DFT results

GaAu3La2 in Pmm2; HSE06; bulk modulus K 77 GPa
KLiMg2Bi2 in P4mm; PET-OMat-S (machine-learned potential); ΔHf -0.38 eV per atom
CuSi2 in P4/mmm; WC; DOS within ~0.2 eV of EF 0.314 states/eV per atom; ⟨vF⟩ 11.90 10⁵ m/s
SiC in P42/mnm, +1.6% biaxial strain in the (001) plane; SCAN; strain energy 8.017 meV atom⁻¹; mean biaxial stress (tension positive) 7.635 GPa